First-principles data

Compound; Symmetry; System; Functional; Remark; Result
amorphous multicomponent oxide with In, Ga and Zn cations in a mole ratio of 2:1:1; -; "O atom (bonded to 2 In and 1 Ga; 3.76 Å from the defect) at interstitial H (charge -1; as H on metal; nearest metals In at 1.8 Å, Ga at 1.9 Å, Ga at 2.7 Å, Ga at 3.2 Å and In at 3.2 Å)"; HSE06 on r²SCAN geometries; "such values missed their lab check; a learned potential made the glass; the structure isn't a minimum in HSE06; usually not the lowest form at this charge; includes a lasting rearrangement of the glass"; C_Q(¹⁷O) 4.71 MHz
aqueous cleavage of the Si-O bond of Si(OH)3-OC(O)CH3 (a cluster model of deposited SiO2) by water; -; associative reaction in pure water with 3 more waters included explicitly; ωB97M-V/C-PCM//B3LYP-D4; "this method missed its lab check; rough, as its top isn't a saddle"; "largest free energy barrier at 25 °C measured from the reactants or any preceding minimum 53.6 kJ/mol; lg(k/s⁻¹) per bond from Eyring theory in pure H2O at 25 °C 3.4"
a-InZnO (In:Zn = 1:5); -; "Zn atom (bonded to 5 O; 3.83 Å from the defect) at an O vacancy (charge +2; the missing O was bonded to 4 Zn; nearest metals Zn at 2.1 Å, Zn at 2.4 Å, Zn at 2.5 Å, Zn at 3.1 Å and Zn at 3.2 Å)"; r²SCAN; "not checked against measurements; a learned potential made the glass; includes a lasting rearrangement of the glass; without the cell's charged background, about 0.2 eV higher per unit of positive charge; with the core hole its sign may differ"; "initial-state contribution to the Zn 1s binding energy shift from the average over Zn atoms in the defect-free film -0.15 eV; defect-induced initial-state shift in the Zn 1s binding energy of the same atom -0.03 eV"
hydrogenated amorphous carbon (a-C:H, 36 at.% H, C96H54 cell); -; reaction C=C + HBr → C(Br)-CH of one molecule with one C=C bond, at one 1.34 Å bond picked as typical, with the attacked C bonded to 1 H and 2 C, and the double bond's other C to 3 C at angles of 114° and 123° to the bond; r²SCAN+rVV10; the glass is a bond-switching model; zero-point contribution to the energy of reaction (referenced to the isolated molecule and pristine glass) 0.21 eV
conversion of aqueous [Ce(NO3)(H2O)8]³⁺ into [Ce(NO3)(OH)(H2O)6]²⁺, H2O and H⁺; -; ligand, in any protonation state: nitrate; PBE0-D3(BJ)/SMD//B3LYP-D4 with 12 explicit outer waters; "the same calculation in ωB97M-V/SMD missed its lab check; the method's mean absolute error on like measurements is 2.2 log units"; ionisation constant pKa at 25 °C -6.3
amorphous multicomponent oxide with In, Ga and Zn cations in a mole ratio of 1:3:6; -; "O atom (bonded to 4 Zn; 2.77 Å from the defect) at an O vacancy with one H 2.9 Å away (charge -1; as H on metal; the missing O was bonded to 1 Ga and 3 Zn; the metals nearest to the vacant site are Zn at 1.7 Å, Ga at 1.7 Å, Zn at 1.7 Å, Zn at 2.6 Å and Zn at 2.9 Å)"; LAK on r²SCAN geometries; "such values missed their lab check; a learned potential made the glass; metals trap two of the electrons, and in HSE06 such forms are almost never as stable as charge +1"; C_Q(¹⁷O) -2.61 MHz
6L WSe2 stack with AbA BcB CaC BcB CaC BcB stacking; -; registry given bottom first, anions in caps; r²SCAN+rVV10; not checked against measurements; interlayer binding energy per interface 21.93 meV/Å²
HfN (hafnium mononitride); Fm-3m, no. 225; I_i defect, most stable configuration, I on the site of a displaced N atom, 6 Hf and 12 N neighboring I, host N left off lattice positions, relative to I2 gas; r²SCAN+rVV10 on rescaled r²SCAN geometries; "not checked against measurements; the lowest interstitial has a host atom off its site, which may take a high barrier to reach; the small cell strains the interstitial, raising its energy"; "solution energy without ZPE correction 14.13 eV; solution energy with zero-point vibrational energy (ZPVE) evaluated at the r2SCAN level 14.17 eV"
gaseous TeH(OtBu); -; name: (tert-butoxo)hydridotellurium; G0W0@ωB97X-D3(BJ)//ωB97X-D3(BJ); not checked against measurements; "binding energy of occupied level 8 counted down from the HOMO, degenerate levels counted once 14.2 eV; binding energy of occupied level 9 counted down from the HOMO, degenerate levels counted once 15.5 eV; binding energy of occupied level 10 counted down from the HOMO, degenerate levels counted once 16.0 eV; binding energy of occupied level 11 counted down from the HOMO, degenerate levels counted once 17.9 eV; binding energy of occupied level 12 counted down from the HOMO, degenerate levels counted once 20.2 eV; binding energy of occupied level 13 counted down from the HOMO, degenerate levels counted once 22.5 eV"
pristine cobalt (0001) substrate; -; "C atom (in CH3; bonded to 3 H, and to 3 Co of the surface; one of 3 alike) of the adsorbed product of the step AlMe* → Al* + Me* (earlier: AlMe3 monomer dissociates at its bond to Me, then the fragment gives Me to the face), surface coverage 1.19 nm⁻²"; r²SCAN on r²SCAN+rVV10 geometries; the product may have lower forms; "ground-state Bader charge of C -0.50 e; net Bader charge of the core-ionized carbon atom, core-hole charge included -1.22 e; adsorbate's uptake of Bader electrons in response to core ionisation (overstates the charge transfer) 0.71"
amorphous Ga-Zn oxide (Ga:Zn = 1:1); -; "O atom (neighbours Ga at 1.83 Å (which has 4 O), Ga at 1.90 Å (4 O), Ga at 2.12 Å (4 O); 2.57 Å from the defect) at interstitial H (charge -1; as H on metal; nearest metals Ga at 1.5 Å, Zn at 2.1 Å, Ga at 2.7 Å, Zn at 2.9 Å and Ga at 3.1 Å)"; HSE06 on r²SCAN geometries; "such values missed their lab check; a learned potential made the glass; usually not the lowest form at this charge; includes a lasting rearrangement of the glass"; "C_Q(¹⁷O) 5.70 MHz; ηQ 0.41"
a-LaAlO3; -; reaction Al-O + HF → Al-F + H-O of one molecule with one Al-O bond, for one 1.76 Å Al–O bond chosen for a low-energy transition state, attacked Al bonded to 4 O, leaving O bonded to 1 Al and 3 La at 84°, 123° and 131° to that bond; rev-vdW-DF2 on r²SCAN+rVV10 geometries; "the same calculation in r2SCAN+rVV10 missed its lab check on reaction energies; a learned potential made the glass; other bonds change too; the search is unsure in glasses with a metal; the molecule falls apart with no barrier; the attacked bond doesn't fully break"; reaction energy ΔE referenced to the isolated molecule and the bare glass, negative if favorable -1.69 eV
amorphous In-Zn oxide (In:Zn = 1:1); -; "Zn atom (bonded to 4 O and 1 H; to 4 O without the defect; 2.09 Å from the defect) at an O vacancy with one H 2.3 Å away (charge -1; as H on metal; the missing O was bonded to 1 In and 3 Zn; the metals nearest to the vacant site are In at 1.5 Å, Zn at 1.7 Å, Zn at 1.9 Å, Zn at 2.4 Å and Zn at 3.4 Å)"; r²SCAN; "such values missed their lab check; a learned potential made the glass; it may ionize in a larger cell; metals trap two of the electrons, and in HSE06 such forms are almost never as stable as charge +1"; "nuclear quadrupole coupling constant C_Q of ⁶⁷Zn 17.4 MHz; ηQ 0.79"
gaseous CHClI2; -; name: chlorodiiodomethane; ωB97M-V//ωB97X-D3(BJ); -; I 5p AO contribution to the excess-electron MO (fragmented anion) 98 %
gas-phase silylation reaction Mo(N(CH3)2)4 + Si2H6 → Mo(N(CH3)2)3(SiH3) + SiH3N(CH3)2; -; -; ωB97X-D3(BJ); -; "reacting Mo-N bond length in reactant 1 1.93 Å; BO_Mayer(Mo–N) of the reacting bond in reactant 1 0.96; Hirshfeld charge q_Mo in reactant 1 0.64 e; interatomic distance of the second reactant's Si–Si bond involved in the reaction 2.33 Å; MBO(Si–Si) for the reacting bond in the second reactant 0.95; Hirshfeld stockholder charge on the Si atom where the second reactant reacts 0.2 e"
bare TiO2 anatase (101) surface; -; "F atom (in ClF2; bonded to Cl; F-Cl 1.73 Å) of reacted ClF3 (split into ClF2 (on O) and F (on Ti)), surface coverage 0.86 nm⁻²"; HSE06 ΔSCF on r²SCAN+rVV10 geometries; "its lab check passed, but had no case like this; other products may be lower"; BE(F 1s) relative to E_vac of the surface prior to adsorption (single-line experimental calibration) 689.79 eV